First-principles data

Rh-Cu-Al compound RhCu2Al2 (R3m); GGA-PBEsol; mass per unit volume 7.100 g/cm3; mean nearest-neighbour distance 2.542 Å; cell parameter a 2.749 Å; lattice parameter c 30.45 Å; ⟨d⟩ from the Rh site to its 12 NNs 2.664 Å
gold bismuth chloride (AuBiCl4) (Cmmm); r2SCAN+D3(BJ); mass per unit volume 5.317 g/cm3; mean nearest-neighbour distance 2.673 Å; cell parameter a 8.781 Å; unit cell dimension b 9.752 Å; lattice parameter c 3.996 Å; d_avg (Cl site to first-shell neighbours) 2.685 Å
Pt2Re2Se7Te (Pm); PBE+D3(BJ); mass per unit volume 9.757 g/cm3; mean nearest-neighbour distance 2.523 Å; cell parameter a 6.203 Å; unit cell dimension b 3.242 Å; lattice parameter c 12.21 Å; β angle of the conventional unit cell 90.42 degrees
gallium indium phosphide (Ga5InP6) (P3m1); r²SCAN; mass per unit volume 4.254 g/cm3; mean nearest-neighbour distance 2.369 Å; cell parameter a 3.906 Å; lattice parameter c 19.18 Å; ⟨d⟩ from the P site to its 4 NNs 2.395 Å
Nb-Mo compound NbMo3 (R-3m); GGA-PBEsol; mass per unit volume 10.00 g/cm3; mean nearest-neighbour distance 2.736 Å; cell parameter a 8.935 Å; lattice parameter c 2.743 Å; ⟨d⟩ from the Nb site to its 8 NNs 2.738 Å
CrFePt2 (Pmmm); GGA-PBE; mass per unit volume 14.66 g/cm3; mean nearest-neighbour distance 2.699 Å; cell parameter a 2.751 Å; unit cell dimension b 3.760 Å; lattice parameter c 5.452 Å; ⟨d⟩ from the Cr site to its 12 NNs 2.713 Å
Co-Pt-Ni compound CoPtNi6 (P4/mmm); GGA-PBEsol; mass per unit volume 11.40 g/cm3; mean nearest-neighbour distance 2.454 Å; cell parameter a 3.544 Å; lattice parameter c 7.031 Å; ⟨d⟩ from the Co site to its 12 NNs 2.460 Å
diamond-cubic Ge; GGA-PBEsol; mass per unit volume 5.281 g/cm3; mean nearest-neighbour distance 2.457 Å; cell parameter a 5.674 Å; ⟨d⟩ from the Ge site to its 4 NNs 2.457 Å; vs experimental value: density 5.32 g/cm³ (α), a = 5.66 Å (diamond, 300 K)